Simulation summary

Crystal, System, Theory, Remark, Result
a-HfO₂-coated a-In₃GaZn₂O₈, In atom (bonded to 5 O at 2.11 to 2.28 Å and 1 N at 2.36 Å; bonded to the added N; 2.7 Å into the amorphous In3GaZn2O8 from the interface) at N on O's site with added H (charge 0; 2.4 Å into the amorphous In3GaZn2O8 from the interface) in a stack, PBEsol ΔSCF on HSE06 geometries, atoms' shifts narrowly missed their lab check; one small model of the interface, "change in the same atom's In 3d binding energy on introducing the defect 0.25 eV; In 3d ΔBE, initial-state part (with defect minus without, same atom) 0.29 eV; ΔE_B^final(In 3d), screening term only, vs. the same atom without the defect -0.04 eV"
amorphous InGaZnO4 of low density (4.75 g/cm³), "In atom (with a share of the trapped electrons; neighbours O at 2.13, 2.14, 2.14, 2.19 and 2.38 Å; nearest metal Zn at 2.88 Å; 2.39 Å from the defect) at an O vacancy holding one H (charge -1; as H on metal; the missing O was bonded to 2 In, 1 Ga and 1 Zn; nearest metals In at 1.7 Å, Ga at 2.0 Å, In at 2.4 Å, Zn at 2.7 Å and Zn at 3.4 Å)", HSE06 ΔSCF on r2SCAN geometries, "not checked against measurements; a learned potential made the glass; it may ionize in a larger cell; metals trap two of the electrons, and in HSE06 such forms are almost never as stable as charge +1; without the cell's charged background, about 0.2 eV higher per unit of positive charge", XPS chemical shift ΔE_b of the In 3d level relative to its mean in the defect-free film -0.56 eV